crystal & symmetry & system & functional & result \\
\hline
CoRuGeSi & - & film, in (100) orientation,, approximately 14 Å thick, indexed in the ordered unit cell, with Pd on the outermost Ge sites & DFT (PBE) & computed bandgap energy 0.0 eV \\
Sn2GeSSe5 & Cm & sheet, 1 layer & HSE06@PBE & computed minimum vertical band gap 1.196 eV \\